Calculated properties

Q: What does PW6B95-D3(BJ)//ωB97X-D3(BJ) give for the gas-phase silylation TaH3Cp2 + Si2H6 → TaH2(SiH3)Cp2 + SiH4 (remark: not checked against measurements)?
A: The Δ_rH(298 K) is -45.0 kJ mol⁻¹.

Task: estimate the CCSD(T)//ωB97X-D3(BJ) result for the formation of SiH2(CH3)(N(CH3)2) and BH2CH3 by gas-phase ligand metathesis of SiH(CH3)2(N(CH3)2) with BH3 (remark: not checked against measurements).
Answer: Δ_rH(298 K) -5.8 kJ mol⁻¹

Task: estimate the ωB97M-V//ωB97X-D3(BJ) result for the gas-phase oxidative addition TaHCp2 + HBr → TaH2Cp2Br (remark: this method missed its lab check on transition metals' reaction enthalpies; strong spin-orbit coupling is left out).
Answer: Δ_rH(298 K) -203.0 kJ mol⁻¹, Gibbs free energy change for the reaction at 100 °C and 1 bar -138.0 kJ mol⁻¹, Gibbs free energy change for the reaction at 200 °C and 1 bar -120.2 kJ mol⁻¹, Gibbs free energy change for the reaction at 300 °C and 1 bar -102.3 kJ mol⁻¹ and Gibbs free energy change for the reaction at 400 °C and 1 bar -84.4 kJ mol⁻¹

Q: What does PW6B95-D3(BJ)//ωB97X-D3(BJ) give for the gas-phase protolysis MoO2(CH3O)Cl + CH3OH → MoO2(CH3O)2 + HCl (remark: the same calculation in ωB97M-V missed its lab check on transition metals' reaction enthalpies)?
A: The Δ_rH(298 K) is 17.7 kJ mol⁻¹.